First-principles data

DFT-PBE run on BaMgSe2O7 (Ama2, no. 40) (remark: doubtful) finished: hole mass (harmonic mean over directions) = 1.962 m_e
DFT-r2SCAN run on MgSn2TeO6 (Fm-3m), on the lattice of MgPb2TeO6 (remark: doubtful) finished: hole mass (harmonic mean over directions) = 0.597 m_e
DFT-r2SCAN run on HfSiC2 (P3m1, no. 156) finished: hole mass (harmonic mean over directions) = 1.086 m_e
PW91 run on Zr3TiO8 (C222, no. 21) (remark: doubtful) finished: hole mass (harmonic mean over directions) = 2.933 m_e